First-principles data

Compound  Symmetry  Case  lab value  Method  Remark  Result
ZnTi2  P-62m  lattice parameters set to Ti2Al values  -  DFT-PBEsol  -  electronic DOS in a window of about ±0.2 eV centered on the Fermi energy 1.517 states/eV per atom; isotropically averaged Drude plasma energy 2.420 eV; ωp (basal plane) 2.447 eV; c-axis unscreened plasma energy 2.365 eV; direction-averaged ρλ 14.24 10⁻¹⁶ Ω m²; basal-plane resistivity scaling figure of merit (ρ0λ) 14.56 10⁻¹⁶ Ω m²
CoAl (cobalt aluminide)  P6/mmm  -  CoAl (Pm-3m): band gap = 0 eV (metallic, no gap)  DFT-HSE06  -  calculated VBM–CBM gap 0.0 eV
Hf2Cr3Mn  R-3m  -  -  AM05  without LO-TO splitting  highest Γ-point phonon frequency 363 cm^-1
Al2Ba2Se5  P-3m1  -  -  rVV10  -  K0 40 GPa
Li2CsSb  Fm-3m  -  -  HSE12  -  volume 28 Å^3/atom
Al4NiGe  P4/mmm  -  -  TM  -  formation energy from the elements -0.2 eV per atom
Al2CO (aluminum monoxycarbide)  P-4m2  -  -  r2SCAN+rVV10  doubtful: it includes the strain energy of another functional's geometry  energy difference ΔE with respect to the R-3m phase 26.63 meV atom⁻¹
CdMgSn  P4/nmm  -  -  DFT-HSE06  -  calculated VBM–CBM gap 0.0 eV
CuGaSeTe  Cc  -  -  DFT-PBEsol  doubtful: the gap is so narrow that the bands may be inverted  electron band mass 0.03 m₀
TiNbN2  Pmc21  lattice parameters set to NbMoN2 values  -  DFT-HSE06  -  electronic DOS in a window of about ±0.2 eV centered on the Fermi energy 0.473 states/eV per atom
YFeSi  P4/nmm  -  -  DFT-PBEsol  without LO-TO splitting  highest Γ-point phonon frequency 393 cm^-1
B3As2Sb  P-4m2  -  -  PET-MAD-S 1.6 (machine-learned potential)  -  formation energy from the elements 0.1 eV per atom